Computed values

PBEsol on HSE06 geometries predicts that Y on Al's site next to Zn on Al's site in wurtzite AlN (P63mc) (charge +1, spin 1, about C1 symmetry, nucleus: Y with 5 N at 2.14 to 2.86 Å, part of the defect, 2.18 Å from the atom with the most spin) (remark: the isotropic part lacks core polarization) has a ⁸⁹Y isotropic hyperfine coupling constant of -1.59 MHz and an Y-89 axial HFCC b (A∥ = a_iso + 2b) of -4.75 MHz.

DFT (r2SCAN) predicts that an O atom (bonded to 1 Ga and 2 Zn; 3.33 Å from the defect) at an O vacancy (charge +2; the missing O was bonded to 3 Zn; nearest metals Zn at 2.1 Å, Zn at 2.7 Å, Zn at 2.7 Å, Ga at 3.2 Å and Zn at 3.3 Å) in amorphous gallium zinc oxide with an atomic Ga:Zn ratio of 1:2 (remark: such values missed their lab check; a learned potential made the glass; includes a lasting rearrangement of the glass) has an oxygen-17 quadrupolar coupling C_Q of 5.35 MHz and a quadrupolar asymmetry of 0.70.

ωB97M-V/SMD//B3LYP-D4 with 12 explicit outer waters predicts that the acid dissociation [Cd(C2HO4)(H2O)5]⁺(aq) ⇌ [Cd(C2O4)(H2O)4](aq) + H2O + H⁺(aq) (ligand, in any protonation state: oxalate) (remark: this method missed its lab check; the method's mean absolute error on like measurements is 1.6 log units) has an acid dissociation exponent at 25 °C of 0.4 and a standard molar Gibbs energy of reaction at 25 °C of 2.3 kJ mol⁻¹.

r2SCAN-D4/SMD//B3LYP-D4 with no outer waters predicts that the aqueous conversion of [Fe(C4H4O6)(OH)(H2O)3]⁻ (distorted trigonal bipyramidal, quintet, ligand bound by 1 carboxyl O, protonated at alcohol O ×2) to [Fe(C4H4O6)(OH)(H2O)2]⁻ (octahedral, quintet, ligand bound by 2 alcohol OH and 1 carboxyl O, protonated at coordinated alcohol O ×2) (balanced by liquid water; ligand, in any protonation state: L-tartrate) (remark: not checked against measurements) has a ΔG°(25 °C) of 6.6 kJ mol⁻¹.

r2SCAN+rVV10 on rev-vdW-DF2 geometries gives an ordered monolayer of the carboxylic acid C9H18O2 (R-COOH → RCOO* + ½ H2, R = octyl) on bare (001) facet of the β polymorph of Mo2N (3.69 molecules per nm², 2 per cell) (remark: not checked against measurements; r2SCAN+rVV10's magnetism here may be an artefact) a bare-substrate work function of 3.80 eV.

DD-PBE0 on HSE06 geometries gives Cu on Ge's site in diamond-cubic Ge (Fd-3m) (at the measured lattice, charge -1, spin 1, about C3v symmetry, nucleus: Cu with 4 Ge at 2.31 to 2.35 Å, part of the defect and with the most spin) (remark: transition-metal guests' couplings missed their lab check; the ground state is unsure; probably depends on the cell's size; sensitive to the k-mesh; much of the isotropic part may be the PAW potential's error; rough, as it's sensitive to the k-mesh; the orbital term is left out, and may be large) a Fermi contact contribution to the ⁶³Cu hyperfine coupling of -22.6 MHz.

PBEsol on HSE06 geometries gives an Os_Si center in 4H-silicon carbide (4H polytype, charge -1, spin 1/2, on the hexagonal site of Si, about Cs symmetry, nucleus: Si with 4 C at 1.87 to 1.90 Å, 3.09 Å from the atom with the most spin) a site spin magnetisation (Voronoi-cell integration) of 0.031 electrons.

r2SCAN ΔSCF on r2SCAN+rVV10 geometries gives a surface Hf atom (bonded to 5 O, and to O of the adsorbate; 1.9 Å below the adsorbate-free surface's top heavy atom) beside reacted EtOH (split into C2H5O (on Hf) and H (on O)) on bare a-HfO2 (coverage 0.84 per nm²) (remark: its lab check passed, but had no case like this; one small patch, and a learned potential made the glass; its calibration, in a metal, may not carry over; other products may be lower; less sure for a transition metal in a compound) a Hf 4f7/2 core ionization energy (relative to the vacuum level of the surface with no adsorbate, calibrated using one experimental peak) of 21.59 eV.

hybrid DFT (HSE06) predicts that an Ag_i center in Pb2ZrTiO6 (PZT 50/50) (R3m) (remark: a lower state may be missing; less sure for a partly filled d or f shell; the host's gap is unsure; this method missed its lab check) has a charge-state transition level (3+/2+) referenced to the VBM of 0.78 eV, a charge-state transition level (3+/2+) under the CBM of 3.14 eV, a charge-state transition level (2+/+) referenced to the VBM of 1.03 eV, a charge-state transition level (2+/+) under the CBM of 2.88 eV, a charge-state transition level (+/-) referenced to the VBM of 3.23 eV and a charge-state transition level (+/-) under the CBM of 0.69 eV.

DFT (r2SCAN) predicts that the R3m phase of InGaZnO4 with strontium impurities occupying 6.25% of the zinc lattice sites (7.7×10²⁰ per cm³) (crystal with Ga and Zn in separate layers, periodic array of neutral dopants, at the undoped r2SCAN lattice, site symmetry m, no spin-orbit coupling) (remark: not checked against measurements) has a zone-folding-corrected conduction-band group velocity relative to the undoped band's, at the Fermi level that one electron per dopant would give of 0.99, a fraction of spectral weight remaining in the unfolded conduction band at the one-electron-per-dopant filling level of 97 %, a Sr contribution to the conduction band at the energy reached by filling it with one electron per dopant of 0.2 % and a projected weight of the undoped conduction band on the atom to be replaced, at the level one electron per dopant would reach of 0.5 %.

LAK on r2SCAN geometries predicts that an In atom (bonded to 4 O at 2.03 to 2.08 Å) in amorphous indium gallium oxide with an atomic In:Ga ratio of 3:1 (defect-free, quenched sample 7) (remark: such values missed their lab check, which had only other elements; a learned potential made the glass) has a QCC C_Q for In-115 of -237 MHz.

DFT (r2SCAN) predicts that a Ga dangling bond (backed by three As) with Ge in place of the Ga near the interface of Al2O3 on In0.5Ga0.5As(110) (0.8 Å into the In0.5Ga0.5As from interface 2, the lower (110) face of In0.5Ga0.5As against Al2O3) (remark: one site in one model; one charge is only metastable; the same calculation in HSE06 missed its lab check) has a thermodynamic charge-state transition energy (+2/+1) from the valence band top of In0.5Ga0.5As of -0.23 eV and a thermodynamic charge-state transition energy (+1/0) from the valence band top of In0.5Ga0.5As of -0.01 eV.

binary-encounter-Bethe (BEB) theory on G0W0 levels//ωB97X-D3(BJ) predicts that gaseous c-C4H6F2 (name: 1,1-difluorocyclobutane) (remark: not checked against measurements) has a total electron ionization cross section at 12 eV of 0.0181 Å², a total electron ionization cross section at 15 eV of 0.678 Å², a total electron ionization cross section at 20 eV of 2.71 Å², a total electron ionization cross section at 30 eV of 6.51 Å², a total electron ionization cross section at 50 eV of 10.2 Å² and a total electron ionization cross section at 70 eV of 11.4 Å².

optB86b-vdW on r2SCAN geometries predicts that Ca on Ti's site in TiSi2 (Cmcm) (remark: not checked against measurements) has a Ca impurity formation energy, referenced to bulk Ca and bulk Ti of 2.14 eV.

RPBE on rescaled r2SCAN geometries predicts that a free-standing 0.22 nm thick (110) film of Ru2Al3 (I4/mmm) (1 atomic layer, 300 K, current along [1-1-1]) (remark: not checked against measurements) has a Sharvin conductance per unit width of 2.39 G₀/nm, a ballistic conductance per unit cross-sectional area of 0.841 ×10¹⁵ S/m², a ballistic conductance per unit area relative to bulk of 2.61, a ratio of electrical conductivity to that of the bulk for a common constant relaxation time of 2.61 and a fraction of the ballistic conductance carried by the more conductive spin channel of 50 %.

TASK on r2SCAN geometries predicts that GaAlAs2 (P-4m2) with Be on 3.12% of the Al sites (3.4×10²⁰ cm⁻³) (ordered alloy, periodic array of neutral dopants, at the undoped r2SCAN lattice, no spin-orbit coupling) (remark: not checked against measurements) has a shift of the valence band maximum on doping, referenced to the host atomic cores of 0.055 eV, an unfolded weight at the valence band edge E_v of 98 %, a beryllium character of the valence band edge of 0.5 %, a conduction-band shift ΔE_c relative to the undoped crystal, aligned at the host cores of 0.030 eV, a CBM spectral weight of 100 % and a beryllium character of the conduction band edge of 0.1 %.

RPBE//rev-vdW-DF2 predicts that Ir(CH2CHCH2)(CO)3 adsorbed on Ir(111) precovered with 5.6 NH per nm² (1.61 nm² cell) (remark: the same calculation in rev-vdW-DF2 missed its lab check on clean surfaces; a bond is so stretched that an adsorbate may be little more than its pieces; a ligand is bound by another atom than usual; the layer rearranges into a higher form than its reference, and a lower one may exist; an adsorbed state may be short-lived; the layer has a lower arrangement that the search missed; the search may have missed a lower arrangement of the layer) has a ΔE_ads (negative for stable adsorption) of -0.46 eV.

PBEsol on HSE06 geometries gives the Zn_Ga–Sn_Ga pair in monoclinic gallia (charge +1, spin 1/2, on the Ga site with 4 O at a mean 1.84 Å and the Ga site with 6 O at a mean 2.00 Å, about Cs symmetry, nucleus: Sn with 6 O at 2.01 to 2.10 Å, part of the defect, 3.73 Å from the atom with the most spin) (remark: the isotropic part lacks core polarization) an a_iso(¹¹⁹Sn) of 11.2 MHz and an axial component b of the tin-119 hyperfine tensor (A∥ = A_iso + 2b) of -0.07 MHz.

DFT (r2SCAN) predicts that an O atom (bonded to 1 In and 3 Zn; 3.45 Å from the defect) at an O vacancy (charge +2; the missing O was bonded to 1 In and 2 Zn; nearest metals Zn at 2.0 Å, Zn at 2.1 Å, In at 2.2 Å, Zn at 3.4 Å and Zn at 3.6 Å) in amorphous indium zinc oxide with an atomic In:Zn ratio of 1:1 (remark: not checked against measurements; a learned potential made the glass; without the cell's charged background, about 0.2 eV higher per unit of positive charge; with the core hole its sign may differ) has an O 1s binding energy shift without final-state effects, relative to the O average in the defect-free film of 0.12 eV and an O 1s BE shift (initial state only, same atom, defective minus pristine) of 0.12 eV.

r2SCAN+rVV10 gives zinc-blende-type GaN alloyed with Sr and Ti at cation fractions of 16.7% and 16.7%, respectively (stress-free, one quasi-random Ga32Sr8Ti8N48 cell) an average effective coordination number of Ga of 3.9, an average first-shell bond length of Ga of 1.961 Å, an average effective coordination number of Ti of 4.0, an average first-shell bond length of Ti of 1.941 Å, an average effective coordination number of Sr of 4.0 and an average first-shell bond length of Sr of 2.421 Å.

ωB97M-V//ωB97X-D3(BJ) gives the gas-phase formation of Rh(CH3S)(CO)2 and CH3CHCH2 from Rh(CH2CHCH2)(CO)2 and CH3SH by protonolysis (remark: this method missed its lab check on activation energies) an activation enthalpy at 298 K relative to the separated reactants on the singlet surface of 44.6 kJ mol⁻¹.

hybrid DFT (HSE06) predicts that an O vacancy near the interface of ZrO2/SiO2 on Si(001) (3.7 Å into the amorphous ZrO2 from interface 3, the second interface of SiO2 with ZrO2, at a site bonded to 3 Zr) (remark: one site in one model; a metastable level; a lower structure may be missing; this method missed its lab check) has an E(+2/+1) − E_V, with E_V of Si of 0.61 eV, a (+2/+1) charge transition level below the CBM of Si of 0.51 eV, a +2/+1 trap level above the valence band edge of amorphous ZrO2 of 3.85 eV, a depth of the (+2/+1) defect level below the conduction band edge of amorphous ZrO2 of 1.21 eV, a +2/+1 trap level above the valence band edge of amorphous SiO2 of 4.46 eV and a depth of the (+2/+1) defect level below the conduction band edge of amorphous SiO2 of 3.01 eV.

DFT (r2SCAN) gives a vanadium-on-tin substitution in rutile stannic oxide (in its lowest form at each charge) (remark: not checked against measurements) a relaxation volume ΔV_rel of the 0 charge state of -7.0 Å3.

rev-vdW-DF2 gives HCOOH coadsorbed with EtCp on Mo(110) (EtCp preadsorbed at 2.3 nm⁻²) (1.75 nm² cell) a Bader net charge Q_ads of -1.06 e, a change in work function due to adsorption of 0.11 eV and a highest unscaled harmonic adsorbate frequency ω_max of 3452 1/cm.

HSE06 (relaxed in HSE06) gives O at an interstitial site in amorphous In-Zn oxide (In:Zn = 1:2 at. ratio) (at a site where it rests at charge 0 as a peroxide ion, with O bonded to Zn at 1.97 Å, Zn at 2.08 Å, and O bonded to In at 2.13 Å, In at 2.23 Å, Zn at 2.42 Å) (remark: a learned potential made the glass; not checked against measurements, and a related check on crystals missed; the RPA puts such levels lower in energy; one site in one model; includes a lasting rearrangement of the glass) a charge-state transition level (0/2-) under the CBM of 0.61 eV.

rev-vdW-DF2//r2SCAN+rVV10 predicts that a neutral Cd atom on In's site in H-terminated InP(001)-(2×2) (one H on each dimer, 1.39 nm² cell) (remark: r2SCAN+rVV10 missed its lab check) has a segregation energy from the tenth atomic layer to the second atomic layer (negative if favourable) of -0.31 eV, a segregation energy from the tenth atomic layer to the fourth atomic layer (negative if favourable) of -0.28 eV, a segregation energy from the tenth atomic layer to the sixth atomic layer (negative if favourable) of -0.05 eV and a segregation energy from the tenth atomic layer to the eighth atomic layer (negative if favourable) of -0.04 eV.

LAK on r2SCAN geometries predicts that an O atom (bonded to 3 Ga; 3.25 Å from the defect) at an O vacancy (charge 0; the missing O was bonded to 3 Ga; nearest metals Ga at 1.5 Å, Ga at 1.6 Å, Ga at 2.3 Å, Ga at 3.4 Å and Ga at 3.4 Å) in amorphous Ga-Zn oxide (Ga:Zn = 5:1) (remark: such values missed their lab check; a learned potential made the glass) has an oxygen-17 quadrupolar coupling C_Q of 4.79 MHz.

optB86b-vdW on r2SCAN geometries predicts that vacancy-mediated sodium diffusion in RuSi (ruthenium monosilicide) (Pm-3m) (on Ru's site, paired with a vacancy of Ru) (remark: the same calculation in r2SCAN missed its lab check; an upper bound; sensitive to the numerical settings) has an activation energy for diffusion with a frozen-in vacancy concentration of 3.29 eV.

DFT (r2SCAN) gives interstitial H near the interface of amorphous ZrO2 on amorphous Al2O3 (5.8 Å into the amorphous ZrO2 from interface 2, bonded to 1 O at charge +1, bonded to 2 Zr at charge -1) (remark: one site in one model; the H stays a proton, with its electrons on the stack's own atoms; its depth differs with its charge; the same calculation in HSE06 missed its lab check) an effective correlation energy U (negative for negative-U behavior), charge state 0 of -2.00 eV.

transition-state theory on RPBE with r2SCAN+rVV10's prefactor predicts that a single W adatom on the Cu_0.75Ni_0.25 top layer of Cu(111) (remark: not checked against measurements; the added element's arrangement is assumed) has a jump rate per path along the easiest diffusion direction at 25 °C of 2.0 s⁻¹, a jump rate per path along the easiest diffusion direction at 100 °C of 500 s⁻¹, a jump rate per path along the easiest diffusion direction at 250 °C of 270000 s⁻¹ and a jump rate per path along the easiest diffusion direction at 400 °C of 8.8e+06 s⁻¹.

DFT (LDA) predicts that a parallel WSi2N4 bilayer sliding from AbBcBbA BcCaCcB to AbBcBbA CaAbAaC stacking (at -2% biaxial strain, sites lettered from the bottom, anions in capitals) (remark: not checked against measurements) has an a (fixed at the monolayer value for the given strain) of 2.827 Å, a change in the electrostatic potential step (top vacuum minus bottom vacuum) of -214.2 mV, a 2D ferroelectric polarization (half the magnitude of the out-of-plane dipole change per area on switching) of 0.948 pC/m, a sliding energy barrier of 8.09 meV per unit cell, a barrier height per unit area along the sliding path of 1.169 meV/Å^2 and a maximum interlayer shear stress of 361 MPa.

DD-PBE0 on HSE06 geometries gives a W_Zr center in monoclinic zirconium oxide (P21/c) (charge 0, spin 1, about C1 symmetry, nucleus: W with 7 O at 2.02 to 2.20 Å, part of the defect and with the most spin) a site spin magnetisation (Voronoi-cell integration) of 1.491 electrons.